| formula | system | method | remark | lower end of the estimated range of log10 of the WC(0001) versus SiOCH uptake-rate ratio at 250 °C | lower end of the estimated range of log10 of the WC(0001) versus SiOCH uptake-rate ratio at 350 °C | upper-bound log10 uptake-rate ratio WC(0001)/SiOCH at 250 °C | upper-bound log10 uptake-rate ratio WC(0001)/SiOCH at 350 °C |
|---|---|---|---|---|---|---|---|
| bare WC(0001), ending in W versus methylated amorphous SiO2 (a model of SiOCH), with 2.8 Si-CH3 and 1.4 OH per nm² | initial uptake of tricarbonyl(2,3-dimethylbutadiene)ruthenium with no inhibitor, precursor gas at 10 Pa | transition-state theory on rev-vdW-DF2//r2SCAN+rVV10 (no better than guessing on published processes) | this method missed its lab check on sticking probabilities; first steps on ideal surfaces, not a film's selectivity; one patch of a glass that a learned potential made; the limits are for a further step that takes 1 s or no time; the slab may have a lower form; this approach missed its lab check on selectivity; uptake on SiOCH may be too low; uptake on WC(0001) may be too high | 12.6 | 11.6 | 15.0 | 14.0 |